First-principles data

- Y2HfZrO7 [Imma, no. 74]: DFT-PBE ΔH_mix relative to Y2Hf2O7 (Fd-3m) and Y2Zr2O7 (Fd-3m) 0.263 meV per atom